First-principles data

HSE06 gives a near-interface C vacancy, SiO2 on the polar faces of 4H SiC, model no. 3 (in 4H-SiC, 6.4 Å from Si-face SiO2/4H-SiC(0001) interface 1, site coordinated by 4 Si) (remark: one site in one model; this method missed its lab check) a Hubbard U of the defect level, U_eff, with q = +1 as the middle charge state of 0.08 eV, a Hubbard U of the defect level, U_eff, with q = 0 as the middle charge state of 1.11 eV and a Hubbard U of the defect level, U_eff, with q = -1 as the middle charge state of 0.12 eV.